When dissociative electron attachment to gas-phase GeCl2(C2H4) yielding GeCl(C2H4)⁻ + Cl is calculated with B2GP-PLYP-D3(BJ)//ωB97X-D3(BJ) (remark: not checked against measurements), the 0 K thermochemical limit for the reaction is 1.73 eV. When the gas-phase DEA channel FeI(CO)4 + e⁻ → FeI(CO)3⁻ + CO is calculated with ωB97M-V//ωB97X-D3(BJ) (remark: not checked against measurements; the double hybrid and the other functionals disagree; a ground state's spin is unsure), the 0 K thermochemical limit for the reaction is -1.64 eV. When the gas-phase dissociative electron attachment e⁻ + GeMeI3 → GeMeI2 + I⁻ is calculated with r2SCAN-D4//ωB97X-D3(BJ) (remark: not checked against measurements), the 0 K thermochemical limit for the reaction is -0.49 eV. We ran CCSD(T)//ωB97X-D3(BJ) on the gas-phase reaction e + GeHBr2 → GeBr2 + H⁺ + 2e (remark: not checked against measurements) and found that its 0 K thermochemical limit for the reaction is 14.96 eV.